Simulation summary

Compound; Space group; Theory; Resistivity of a square wire of width 8 nm at 300 K [micro-ohm cm]
HfCuSn; P6₃mc, hexagonal; PBEsol; 25.6
cubic perovskite BaNbO3; Pm-3m; PBEsol; 18.6
BaRuIrAs2; I-4m2; PBEsol; 62.6
BaAu; Pnma, orthorhombic; PBEsol; 55.0
Na₃Tl₂; R-3m, rhombohedral; PBEsol; 45.1
TcGe; P213; PBEsol; 89.6
zirconium thallium carbide (Zr₂TlC); P6₃/mmc, hexagonal; PBEsol; 21.4
Li₂PtZn; F-43m, cubic; PBEsol; 23.8
hafnium monosilicide (HfSi); Cmcm, orthorhombic; PBEsol; 33.1
Zr₂NH₂; P-3m1, trigonal; PBEsol; 24.5
LiPt₂In; I4/mmm, tetragonal; PBEsol; 11.2
Ru₅B₇; P-6m2, hexagonal; PBEsol; 11.3
LaRh; Pnma; PBEsol; 49.9
ScRhPd₄H₄; Cmmm, orthorhombic; PBEsol; 37.3
Zr₂BCl; P6₃/mmc, hexagonal; PBEsol; 43.0
Ni₃SnSbS₂; R-3m, rhombohedral; PBEsol; 29.5
CaRhGeH; P4/nmm, tetragonal; PBEsol; 35.1
BaCoIrGe₂; I-4m2, tetragonal; PBEsol; 28.7
LiSr2Pt2; Immm; PBEsol; 15.4
Mo2N; P63/mmc; PBEsol; 29.7
PtInSn; F-43m, cubic; PBEsol; 19.9
Sc₂RuPd; Fm-3m, cubic; PBEsol; 21.9
TiBeSi; P63/mmc; PBEsol; 26.3
Ni₅Be₂H₂; I4/mmm, tetragonal; PBEsol; 13.7